r2SCAN+rVV10 gives iodine incorporated on the selenium sublattice in 2H-MoSe2 a distance between I and its nearest neighbor Mo in the 0 charge state of 2.75 Å, a magnitude of the I displacement from its lattice site for defect charge 0 of 0.28 Å, a distance between I and its nearest neighbor Mo in the -1 charge state of 2.82 Å and a magnitude of the I displacement from its lattice site for defect charge -1 of 0.31 Å.